SbAsO₃ [P2₁/c] was studied in r2SCAN+rVV10, where its static k value equals 7.8.